Relaxed structures from a DFT study of Ti on Al's site at the perfect basal screw dislocation in AlN (P63mc)

They can include metastable forms and reference structures, such as a clean host or a free molecule. Learned potentials proposed many of the starting structures, and made any amorphous part.

The defect in the dipole's cell (Al287N288Ti, net moment 1 μB), relaxed in r2SCAN:
576
Lattice="16.2484 -14.9327 1.5532 16.1962 14.9327 -1.5536 0 0 12.4276" pbc="T T T"
N 22.727 7.169 -0.647
Al 10.132 7.764 -0.6
Al 20.933 7.766 -0.474
N 20.938 9.664 -0.455
Al 11.935 10.24 -0.453
N 20.926 4.705 -0.365
Al 11.943 5.283 -0.386
N 11.928 7.179 -0.439
N 17.327 7.181 -0.364
Al 15.532 7.768 -0.359
N 15.535 9.662 -0.363
Al 17.329 10.253 -0.357
N 15.537 4.689 -0.278
Al 17.328 5.286 -0.288
N 17.326 12.149 -0.29
Al 15.534 12.738 -0.267
N 11.927 2.19 -0.16
Al 20.887 2.807 -0.217
N 17.312 2.198 -0.112
Al 15.525 2.792 -0.127
N 15.554 -0.296 0.123
Al 17.338 0.3 0.099
N 20.934 -0.305 0.186
Al 11.957 0.288 0.162
N 3.778 2.199 0.179
Al 29.087 2.797 0.168
N 17.35 -2.783 0.292
Al 15.557 -2.194 0.268
Al 22.692 0.325 0.252
N 11.962 -2.801 0.361
Al 20.95 -2.202 0.385
N 10.199 -0.311 0.355
N 25.322 2.168 0.389
Al 10.176 -2.197 0.506
Al 7.444 2.788 0.516
N 10.164 -5.278 0.629
Al 22.756 -4.676 0.624
N 22.741 -2.778 0.594
N 7.441 4.684 0.579
Al 25.443 5.29 0.634
N 26.384 -5.27 0.928
Al 6.535 -4.674 0.935
N 9.215 7.172 0.938
Al 23.638 7.767 0.883
N 6.523 -2.775 0.962
N 23.653 4.69 0.993
Al 9.226 5.272 0.952
Al 26.4 -2.202 1.055
Al 23.618 2.793 1.073
N 20.022 7.186 1.098
Al 12.837 7.764 1.122
N 12.841 9.656 1.108
Al 20.027 10.252 1.116
N 28.186 -2.801 1.194
Al 4.733 -2.201 1.172
N 26.421 -0.318 1.206
N 9.178 2.186 1.237
N 12.847 4.687 1.195
Al 20.02 5.293 1.189
N 14.632 7.177 1.195
Al 18.228 7.77 1.181
N 18.231 9.665 1.188
Al 14.633 10.249 1.191
Al 6.483 0.322 1.303
N 18.229 4.696 1.273
Al 14.638 5.281 1.26
N 14.633 12.145 1.269
Al 18.228 12.738 1.271
N 4.721 -0.303 1.371
N 31.783 -0.298 1.429
Al 28.177 0.29 1.385
N 14.624 2.195 1.444
N 19.991 2.2 1.383
Al 12.837 2.792 1.379
Al 18.211 2.798 1.417
Al 1.124 0.299 1.456
N 14.671 -12.739 1.665
Al 18.247 -12.136 1.693
N 12.872 -0.303 1.732
N 18.244 -0.296 1.679
Al 14.649 0.295 1.658
Al 20.025 0.308 1.692
N 28.139 2.196 1.693
N 18.261 -10.237 1.837
Al 14.677 -9.649 1.85
N 14.659 -2.787 1.838
Al 18.25 -2.194 1.837
Al 4.685 2.805 1.775
N 12.89 -10.245 1.917
Al 20.051 -9.642 1.925
N 14.663 -7.754 1.915
Al 18.256 -7.162 1.93
N 18.257 -5.267 1.921
Al 14.66 -4.682 1.918
N 20.041 -2.786 1.938
Al 12.866 -2.2 1.886
N 23.718 -0.296 1.949
Al 9.223 0.272 1.901
N 6.439 2.175 1.936
Al 26.357 2.804 1.903
N 20.051 -7.748 2.016
Al 12.868 -7.163 1.99
N 12.868 -5.273 2.004
Al 20.052 -4.682 1.995
N 9.238 -2.782 2.104
N 26.376 4.686 2.132
Al 6.507 5.27 2.122
N 9.234 -7.747 2.187
Al 23.669 -7.171 2.234
N 23.675 -5.269 2.201
Al 9.248 -4.683 2.197
Al 23.674 -2.191 2.159
N 7.451 -5.263 2.465
Al 25.469 -4.683 2.468
Al 7.456 -2.192 2.504
N 22.724 7.174 2.464
Al 10.133 7.762 2.508
N 25.456 -2.784 2.558
N 10.157 4.683 2.553
Al 22.724 5.276 2.556
Al 20.931 7.769 2.635
N 3.823 -2.785 2.725
N 7.502 -0.296 2.711
N 22.649 2.177 2.748
N 20.927 4.705 2.744
Al 11.943 5.282 2.721
N 11.929 7.178 2.668
N 17.327 7.181 2.743
Al 15.533 7.767 2.748
N 15.535 9.662 2.744
N 20.937 9.666 2.653
Al 11.934 10.242 2.653
Al 29.09 -2.197 2.774
Al 25.439 0.279 2.758
Al 10.153 2.797 2.778
N 15.537 4.689 2.829
Al 17.329 5.285 2.819
Al 17.329 10.253 2.75
N 17.326 12.149 2.817
Al 15.533 12.739 2.839
N 29.096 -0.299 2.922
N 11.927 2.19 2.946
Al 20.896 2.807 2.897
N 2.028 -0.297 2.983
Al 3.81 0.308 2.973
Al 30.876 0.295 2.998
N 17.314 2.198 2.995
Al 15.526 2.791 2.98
N 17.35 -12.735 3.223
Al 15.565 -12.14 3.234
N 15.555 -0.296 3.23
Al 17.339 0.3 3.207
N 20.938 -0.304 3.293
Al 11.957 0.288 3.269
N 3.778 2.199 3.286
Al 29.062 2.795 3.269
N 15.572 -10.243 3.387
Al 17.361 -9.646 3.399
N 17.35 -2.783 3.399
Al 15.557 -2.194 3.375
Al 22.7 0.321 3.361
N 25.396 2.184 3.437
N 20.959 -10.229 3.479
Al 11.968 -9.65 3.493
N 11.955 -7.754 3.548
N 17.356 -7.752 3.475
Al 15.562 -7.164 3.469
N 15.562 -5.27 3.472
Al 17.355 -4.679 3.466
N 11.962 -2.798 3.468
Al 20.951 -2.201 3.491
N 10.199 -0.31 3.462
Al 20.96 -7.166 3.586
N 20.964 -5.269 3.565
Al 11.961 -4.689 3.563
Al 10.176 -2.196 3.613
Al 7.444 2.788 3.623
Al 10.158 -7.164 3.718
N 10.164 -5.268 3.739
Al 22.756 -4.675 3.729
N 22.742 -2.776 3.7
N 7.441 4.685 3.686
Al 25.445 5.276 3.728
N 22.754 -7.763 3.762
N 26.386 -5.273 4.036
Al 6.535 -4.673 4.043
N 9.216 7.172 4.046
Al 23.642 7.765 3.991
N 6.523 -2.774 4.07
N 23.661 4.683 4.096
Al 9.226 5.272 4.059
Al 26.397 -2.196 4.153
Al 23.664 2.784 4.171
N 20.022 7.185 4.206
Al 12.837 7.765 4.229
N 12.84 9.657 4.214
Al 20.027 10.252 4.223
N 28.185 -2.799 4.298
Al 4.733 -2.2 4.279
N 26.422 -0.312 4.298
N 9.179 2.187 4.344
N 12.847 4.688 4.302
Al 20.022 5.292 4.297
N 14.632 7.177 4.302
Al 18.228 7.77 4.288
N 18.231 9.665 4.295
Al 14.634 10.249 4.298
Al 6.483 0.322 4.409
N 18.23 4.696 4.381
Al 14.638 5.281 4.367
N 14.634 12.144 4.376
Al 18.228 12.738 4.378
N 4.722 -0.303 4.478
N 31.782 -0.296 4.533
Al 28.181 0.288 4.491
N 14.624 2.196 4.55
N 19.994 2.2 4.491
Al 12.837 2.792 4.486
Al 18.213 2.797 4.525
Al 1.123 0.3 4.561
N 14.654 -12.737 4.764
Al 18.247 -12.135 4.8
N 12.872 -0.303 4.839
N 18.245 -0.296 4.785
Al 14.65 0.295 4.765
Al 20.026 0.308 4.798
N 28.154 2.19 4.806
N 18.261 -10.237 4.944
N 14.658 -2.788 4.945
Al 18.251 -2.194 4.944
Al 4.687 2.806 4.881
N 12.876 -10.245 5.018
Al 14.668 -9.651 4.954
Al 20.052 -9.641 5.032
N 14.66 -7.755 5.021
Al 18.256 -7.162 5.037
N 18.257 -5.268 5.028
Al 14.659 -4.683 5.024
N 20.042 -2.786 5.044
Al 12.866 -2.198 4.993
Al 9.223 0.272 5.008
N 6.439 2.176 5.042
Al 26.38 2.798 4.982
N 20.051 -7.748 5.122
Al 12.864 -7.168 5.094
N 12.867 -5.276 5.109
Al 20.052 -4.682 5.101
N 23.72 -0.296 5.054
N 9.237 -2.779 5.212
N 26.383 4.684 5.227
Al 6.508 5.271 5.229
N 9.239 -7.758 5.287
Al 23.67 -7.171 5.34
N 23.677 -5.269 5.306
Al 9.248 -4.679 5.307
Al 23.675 -2.191 5.264
N 7.454 -5.265 5.573
Al 25.47 -4.681 5.573
Al 7.455 -2.19 5.612
N 22.727 7.168 5.569
Al 10.132 7.764 5.615
N 25.458 -2.781 5.662
N 10.157 4.684 5.66
Al 22.729 5.266 5.661
Al 20.934 7.766 5.741
N 3.823 -2.785 5.833
N 7.502 -0.295 5.818
Al 11.943 5.283 5.828
N 11.929 7.18 5.775
N 17.327 7.181 5.85
N 20.938 9.665 5.759
Al 11.934 10.242 5.759
Al 29.09 -2.199 5.879
Al 25.446 0.276 5.851
N 22.661 2.175 5.855
Al 10.152 2.797 5.885
N 15.537 4.69 5.936
N 20.93 4.702 5.851
Al 17.328 5.286 5.926
Al 15.532 7.768 5.854
N 15.535 9.662 5.851
Al 17.329 10.253 5.857
N 17.327 12.149 5.924
Al 15.534 12.737 5.945
N 29.097 -0.303 6.028
Al 20.905 2.804 6.003
N 2.029 -0.296 6.088
Al 3.81 0.308 6.079
Al 30.877 0.295 6.104
N 11.926 2.19 6.053
N 17.311 2.198 6.099
Al 15.525 2.792 6.086
N 17.346 -12.735 6.327
Al 15.558 -12.141 6.335
N 15.555 -0.297 6.337
Al 17.339 0.3 6.313
N 20.938 -0.305 6.399
Al 11.957 0.288 6.376
N 3.78 2.199 6.392
Al 29.068 2.793 6.372
N 15.568 -10.243 6.491
Al 17.359 -9.647 6.504
N 17.35 -2.783 6.505
Al 15.557 -2.194 6.482
Al 22.7 0.32 6.465
N 25.404 2.18 6.499
N 20.96 -10.228 6.585
Al 11.971 -9.649 6.601
N 17.355 -7.752 6.581
Al 15.56 -7.164 6.575
N 15.561 -5.27 6.578
Al 17.354 -4.679 6.573
N 11.962 -2.799 6.574
Al 20.951 -2.202 6.597
N 10.199 -0.309 6.569
N 11.956 -7.754 6.655
Al 20.96 -7.167 6.693
N 20.963 -5.27 6.672
Al 11.96 -4.691 6.67
Al 10.176 -2.195 6.721
Al 7.444 2.788 6.73
Al 10.159 -7.17 6.823
N 10.163 -5.272 6.844
Al 22.756 -4.677 6.834
N 22.742 -2.781 6.803
N 7.442 4.685 6.793
Al 25.449 5.27 6.831
N 22.755 -7.762 6.869
N 26.384 -5.269 7.144
Al 23.644 7.761 7.096
Al 6.536 -4.674 7.151
N 6.523 -2.775 7.177
N 23.666 4.676 7.203
Al 9.226 5.273 7.166
N 9.215 7.173 7.153
Al 26.398 -2.197 7.257
Al 23.679 2.773 7.283
N 20.022 7.184 7.311
Al 12.837 7.767 7.336
N 12.839 9.66 7.322
Al 20.028 10.251 7.33
N 28.185 -2.799 7.404
Al 4.733 -2.2 7.386
N 26.421 -0.314 7.4
N 12.846 4.688 7.409
Al 20.021 5.291 7.402
N 14.631 7.178 7.408
Al 18.228 7.77 7.395
N 18.231 9.665 7.402
Al 14.634 10.249 7.405
Al 6.482 0.323 7.516
N 9.178 2.187 7.451
N 18.229 4.696 7.487
Al 14.637 5.282 7.473
N 14.635 12.143 7.483
Al 18.228 12.738 7.485
N 4.721 -0.303 7.585
N 31.785 -0.298 7.639
Al 28.181 0.287 7.595
N 19.985 2.198 7.591
Al 12.837 2.793 7.593
Al 18.208 2.797 7.628
Al 1.125 0.299 7.667
N 14.623 2.195 7.656
N 14.659 -12.738 7.87
Al 18.249 -12.135 7.903
N 12.871 -0.303 7.945
N 18.243 -0.297 7.892
Al 14.649 0.295 7.872
Al 20.025 0.307 7.904
N 28.158 2.188 7.908
N 18.261 -10.236 8.049
Al 4.685 2.806 7.989
N 12.879 -10.246 8.125
Al 14.669 -9.65 8.06
Al 20.051 -9.641 8.138
N 14.66 -7.755 8.128
Al 18.256 -7.162 8.143
N 18.257 -5.268 8.134
Al 14.659 -4.683 8.131
N 14.658 -2.788 8.051
N 20.042 -2.787 8.15
Al 12.866 -2.199 8.1
Al 18.251 -2.195 8.05
Al 9.223 0.273 8.115
N 6.439 2.176 8.149
Al 26.376 2.788 8.059
N 20.051 -7.748 8.229
Al 12.864 -7.167 8.201
N 12.867 -5.275 8.215
Al 20.052 -4.682 8.208
N 23.706 -0.308 8.155
N 9.237 -2.78 8.319
N 26.386 4.672 8.334
Al 6.507 5.271 8.336
N 9.242 -7.764 8.391
Al 23.671 -7.168 8.447
N 23.678 -5.264 8.414
Al 9.248 -4.681 8.413
Al 23.669 -2.197 8.368
N 7.454 -5.268 8.679
Al 25.471 -4.675 8.682
Al 7.455 -2.19 8.718
N 22.727 7.166 8.674
Al 10.132 7.765 8.722
N 25.459 -2.77 8.774
N 10.157 4.684 8.767
Al 22.731 5.266 8.762
Al 20.934 7.765 8.847
N 3.823 -2.785 8.94
N 7.502 -0.295 8.925
Al 25.425 0.256 8.943
N 22.624 2.162 8.947
Al 11.942 5.283 8.935
N 11.928 7.18 8.882
N 20.939 9.664 8.866
Al 11.933 10.247 8.867
Al 29.091 -2.201 8.984
Al 10.152 2.797 8.992
N 15.536 4.69 9.043
N 20.929 4.703 8.957
Al 17.327 5.286 9.032
N 17.326 7.181 8.956
Al 15.532 7.768 8.961
N 15.535 9.662 8.958
Al 17.329 10.254 8.964
N 17.326 12.15 9.031
N 29.102 -0.308 9.13
Al 20.883 2.805 9.104
Al 15.533 12.738 9.052
N 2.028 -0.296 9.197
Al 3.81 0.308 9.186
Al 30.882 0.295 9.208
N 11.926 2.19 9.16
N 17.31 2.198 9.206
Al 15.524 2.792 9.193
N 17.355 -12.735 9.431
Al 15.572 -12.139 9.435
N 15.554 -0.297 9.443
Al 17.338 0.3 9.419
N 20.932 -0.308 9.507
Al 11.957 0.288 9.483
N 25.328 2.136 9.514
N 3.779 2.199 9.5
Al 29.102 2.803 9.453
N 15.571 -10.241 9.596
Al 17.361 -9.646 9.61
N 17.35 -2.784 9.612
Al 15.557 -2.194 9.588
Al 22.693 0.315 9.567
N 20.959 -10.228 9.692
Al 11.972 -9.649 9.708
N 17.357 -7.751 9.688
Al 15.562 -7.163 9.681
N 15.562 -5.269 9.685
Al 17.355 -4.679 9.679
N 11.962 -2.799 9.681
Al 20.948 -2.203 9.705
N 10.199 -0.31 9.676
N 11.956 -7.754 9.762
Al 20.96 -7.167 9.8
N 20.963 -5.269 9.779
Al 11.96 -4.691 9.776
Al 10.176 -2.196 9.828
Al 7.443 2.788 9.837
Al 10.158 -7.173 9.93
Al 22.756 -4.676 9.943
N 22.741 -2.778 9.913
N 7.441 4.685 9.9
Al 25.459 5.254 9.95
N 22.754 -7.761 9.975
N 10.164 -5.274 9.95
Al 23.646 7.76 10.201
N 26.385 -5.268 10.25
Al 6.536 -4.675 10.257
N 6.524 -2.776 10.283
N 23.663 4.673 10.309
Al 9.226 5.273 10.272
N 9.215 7.173 10.259
Al 26.398 -2.179 10.372
Al 23.621 2.783 10.359
N 20.022 7.185 10.418
Al 12.837 7.766 10.442
N 12.839 9.66 10.427
Al 20.027 10.251 10.436
N 28.182 -2.789 10.513
Al 4.733 -2.201 10.493
N 26.42 -0.274 10.528
N 12.847 4.688 10.516
Al 20.02 5.292 10.508
N 14.631 7.178 10.516
Al 18.227 7.77 10.501
N 18.231 9.665 10.509
Al 14.634 10.249 10.512
Al 6.483 0.323 10.623
N 9.178 2.187 10.557
N 18.228 4.696 10.594
Al 14.638 5.281 10.581
N 14.634 12.144 10.59
Al 18.228 12.738 10.592
N 4.721 -0.303 10.692
N 31.781 -0.296 10.748
Al 28.206 0.278 10.701
N 19.982 2.198 10.7
Al 12.837 2.792 10.7
Al 18.206 2.798 10.737
Al 1.123 0.3 10.776
N 14.624 2.195 10.764
N 14.682 -12.737 10.966
Al 18.247 -12.136 11.012
N 18.242 -0.297 10.999
Al 14.649 0.294 10.979
Al 20.022 0.307 11.011
N 28.259 2.175 10.988
N 12.871 -0.304 11.052
Al 4.685 2.806 11.096
N 12.884 -10.237 11.231
N 18.261 -10.237 11.156
Al 14.674 -9.646 11.167
Al 20.051 -9.641 11.246
N 14.664 -7.752 11.234
N 18.257 -5.268 11.242
Al 14.66 -4.682 11.238
N 14.659 -2.788 11.158
Al 12.866 -2.2 11.207
Al 18.25 -2.195 11.158
Al 9.223 0.272 11.222
Ti 26.37 2.724 11.191
N 20.051 -7.748 11.336
Al 12.868 -7.165 11.306
Al 18.256 -7.162 11.25
N 12.868 -5.274 11.321
Al 20.052 -4.682 11.315
N 20.041 -2.787 11.259
N 23.712 -0.302 11.275
N 6.438 2.176 11.256
N 9.238 -2.782 11.426
Al 6.507 5.27 11.442
N 9.24 -7.768 11.495
N 23.677 -5.265 11.522
Al 9.249 -4.683 11.52
Al 23.668 -2.196 11.479
N 26.394 4.752 11.487
Al 23.67 -7.169 11.555
N 7.454 -5.269 11.786
Al 25.47 -4.675 11.787
Al 7.456 -2.191 11.825
N 25.459 -2.77 11.878
N 10.157 4.683 11.873
Al 22.726 5.269 11.873
N 3.823 -2.785 12.046
N 7.502 -0.295 12.032
Al 29.091 -2.201 12.098
Al 25.42 0.231 12.107
N 22.637 2.177 12.056
Al 10.152 2.797 12.099
N 2.028 -0.296 12.304
N 29.099 -0.307 12.251
Al 3.81 0.308 12.293
Al 30.879 0.294 12.322
N 17.351 -12.735 12.542
Al 15.564 -12.141 12.549
N 15.571 -10.243 12.705
Al 17.361 -9.647 12.718
N 20.959 -10.229 12.799
Al 11.986 -9.637 12.826
N 17.356 -7.752 12.795
Al 15.562 -7.163 12.789
N 15.562 -5.269 12.792
Al 17.355 -4.679 12.787
N 11.966 -7.744 12.869
Al 20.96 -7.167 12.907
N 20.963 -5.269 12.886
Al 11.96 -4.694 12.883
Al 10.159 -7.182 13.036
N 22.754 -7.762 13.082
